With r2SCAN + spin-orbit coupling, we obtain for GaGeF5 (#71) a valence-band spin splitting of 0.00 meV, a valence-band spin-splitting strength αv of 0.00 eV Å, a spin-splitting energy ΔE (CB) of 0.00 meV and a spin-splitting coefficient αCB of 0.00 eV Å.

With r2SCAN shifted to the HSE06 gap, we obtain for Li2AgPdF6 (#1) a refractive index n (λ → ∞) of 1.86, an ε∞ of 3.47, a RI at 589 nm of 2.17, a static electronic birefringence of 0.181, a birefringence at a wavelength of 589 nm of 0.357 and an E_onset (direct absorption, α = 1/μm) of 2.38 eV.

Calculations on C6H8CoO4 (#13) with HSE06 yield a theoretical Eg of 5.19 eV.

Calculations on Cs2Sc2NpTe6 (#12) with r2SCAN+rVV10 yield a maximum spin moment within an atomic sphere of 3.28 μB.

With r2SCAN+rVV10, we obtain for Na2AgBi (#63) an Ag 4d electron count per atom (filled states) of 9.9, a centre of gravity of the occupied Ag 4d states with respect to the top of the valence band of -4.30 eV, a Bi 6s electron count per atom (filled states) of 1.8, a centre of gravity of the occupied Bi 6s states with respect to the top of the valence band of -10.32 eV, a Bi 6p electron count per atom (filled states) of 4.4 and a centre of gravity of the occupied Bi 6p states with respect to the top of the valence band of -1.44 eV.

Calculations on Na4Ga3Si3O12Br (#218) with r2SCAN yield a Ga 4s electron count per atom (filled states) of 0.5, a centre of gravity of the occupied Ga 4s states with respect to the top of the valence band of -6.01 eV, a Ga 4p electron count per atom (filled states) of 0.8, a centre of gravity of the occupied Ga 4p states with respect to the top of the valence band of -3.36 eV, a Si 3p electron count per atom (filled states) of 0.9 and a centre of gravity of the occupied Si 3p states with respect to the top of the valence band of -3.43 eV.

Calculations on LaTiO3 (#167) with r2SCAN+U yield a La 5d electron count per atom (filled states) of 1.2, a centre of gravity of the occupied La 5d states with respect to the top of the valence band of -5.33 eV, a La 4f electron count per atom (filled states) of 0.2, a centre of gravity of the occupied La 4f states with respect to the top of the valence band of -4.20 eV, a Ti 3d electron count per atom (filled states) of 2.1 and a centre of gravity of the occupied Ti 3d states with respect to the top of the valence band of -3.64 eV.

With r2SCAN+rVV10, we obtain for Bi2GeTe4 (#166) a main component Vzz of the EFG tensor at Bi of 2.17 ×10²¹ V/m², an EFG asymmetry parameter η at the Bi site of 0.00, a magnitude of CQ(Bi) of 22.1 MHz, a highest Bi NQR frequency of 3.69 MHz, a main component Vzz of the EFG tensor at Ge of 0.49 ×10²¹ V/m² and an EFG asymmetry parameter η at the Ge site of 0.00.

With r2SCAN+rVV10, we obtain for Rb2ZrBr2Cl4 (#139) an energy separation between the two highest valence bands of 0.00 eV.

Calculations on RbLiPaTe4 (#11) with r2SCAN+rVV10 yield a normalized first moment of the occupied Te 5s projected density of states about EF of -10.98 eV, a Te 5p electron count per atom (filled states) of 4.4 and a normalized first moment of the occupied Te 5p projected density of states about EF of -2.55 eV.

Calculations on NaICl2 (#166) with r2SCAN+rVV10 yield a me* of 0.61 m_e.

With r2SCAN, we obtain for Ti4Cr2Si5 (#72) a closest Cr–Si contact distance of 2.43 Å, a NN Si–Si separation of 2.44 Å and a closest Ti–Si contact distance of 2.45 Å.